Simulation summary

kesterite-type Cu2ZnSnSe4, +2.25% (110) biaxial strain, out-of-plane dimension fixed by r²SCAN => average nearest-neighbor distance 2.475 Å, distance from tin to the closest atom in its first coordination shell 2.608 Å, maximum first-shell bond length around tin 2.620 Å